According to PBEsol on HSE06 geometries, F on O's site next to a vacancy of Si in Si2N2O [Cmc21] (charge -2, spin 1/2, about C1 symmetry, nucleus: N with 2 Si at 1.62 Å, 3.11 Å from the atom with the most spin) has an isotropic ¹⁴N hyperfine coupling a of 11.2 MHz, an axial ¹⁴N hyperfine coupling b (A∥ = a + 2b) of 2.94 MHz and a net spin on the atom (in its Voronoi cell) of 0.066 electrons.
According to r2SCAN on HSE06 geometries, the C_Si–V_Si pair in beta-Si3N4 (charge 0, spin 1, about C1 symmetry, nucleus: N with 1 N at 1.37 Å and 2 Si at 1.84 to 1.85 Å, 3.71 Å from the atom with the most spin) (remark: the ground state is unsure; in a test radical the isotropic part was over 25% off the all-electron value) has an isotropic ¹⁴N hyperfine coupling a of 19.4 MHz and an axial ¹⁴N hyperfine coupling b (A∥ = a + 2b) of 11.1 MHz.
At the DFT-HSE06 level, the Ga_N defect in GaN (charge +2, spin 1, about C3v symmetry, nucleus: N with 4 Ga at 1.92 to 1.95 Å, 6.41 Å from the atom with the most spin, mean of 6 alike) shows an isotropic ¹⁴N hyperfine coupling a of 0.84 MHz, an axial ¹⁴N hyperfine coupling b (A∥ = a + 2b) of 0.23 MHz, a net spin on the atom (in its Voronoi cell) of 0.008 electrons, a net s spin on the atom (in its PAW sphere) of 0.001 electrons and a net p spin on the atom (in its PAW sphere) of 0.006 electrons.
According to DD-PBE0 on HSE06 geometries, N on C's site next to a vacancy of Si in 4H-SiC [P63mc] (4H polytype, charge 0, spin 3/2, on the hexagonal site of C and the quasi-cubic site of Si, about Cs symmetry, nucleus: N with 3 Si at 1.78 Å, part of the defect, 3.47 Å from the atom with the most spin) (remark: a state with opposed spins is lower; not HSE06's ground state) has an isotropic ¹⁴N hyperfine coupling a of 2.00 MHz, an axial ¹⁴N hyperfine coupling b (A∥ = a + 2b) of 0.88 MHz, a quadrupole coupling eQVzz/h of ¹⁴N of -2.10 MHz and a net spin on the atom (in its Voronoi cell) of 0.052 electrons.
At the r2SCAN on HSE06 geometries level, the O_N–V_N pair in AlN (charge -1, spin 1/2, about Cs symmetry, nucleus: N with 4 Al at 1.86 to 1.91 Å, 3.46 Å from the atom with the most spin, mean of 2 alike) (remark: in a test radical the isotropic part was over 25% off the all-electron value) shows an isotropic ¹⁴N hyperfine coupling a of 25.2 MHz and an axial ¹⁴N hyperfine coupling b (A∥ = a + 2b) of 2.52 MHz.
According to DD-PBE0 on HSE06 geometries, the C_B defect in hexagonal BN (at the measured lattice, charge 0, spin 1/2, about C3v symmetry, nucleus: N with 1 C at 1.41 Å and 2 B at 1.45 Å, 1.41 Å from the atom with the most spin, mean of 3 alike) has an isotropic ¹⁴N hyperfine coupling a of -5.10 MHz, an axial ¹⁴N hyperfine coupling b (A∥ = a + 2b) of 1.65 MHz, a quadrupole coupling eQVzz/h of ¹⁴N of 2.33 MHz and a net spin on the atom (in its Voronoi cell) of 0.031 electrons.
According to DD-PBE0 on HSE06 geometries, As on Si's site next to N on O's site in α-quartz SiO2 [P3221] (charge +1, spin 1/2, about C1 symmetry, nucleus: N with 1 As at 1.76 Å and 1 Si at 1.76 Å, part of the defect and with the most spin) has an isotropic ¹⁴N hyperfine coupling a of 30.9 MHz, an axial ¹⁴N hyperfine coupling b (A∥ = a + 2b) of 41.9 MHz, a quadrupole coupling eQVzz/h of ¹⁴N of -5.48 MHz and a net spin on the atom (in its Voronoi cell) of 0.914 electrons.
According to PBEsol on HSE06 geometries, the Li_Zn–N_O pair in InGaZnO4 [P2/m, no. 10] (Ga and Zn ordered in rows, charge +1, spin 1/2, on the O site with 2 Ga and 2 Zn at a mean 2.03 Å, about C1 symmetry, nucleus: N with 1 O at 1.35 Å and 2 Ga at 1.90 to 2.10 Å, part of the defect and with the most spin) (remark: this charge is never the stable one) has an isotropic ¹⁴N hyperfine coupling a of 13.7 MHz, an axial ¹⁴N hyperfine coupling b (A∥ = a + 2b) of 23.6 MHz, a quadrupole coupling eQVzz/h of ¹⁴N of -4.15 MHz and a net spin on the atom (in its Voronoi cell) of 0.456 electrons.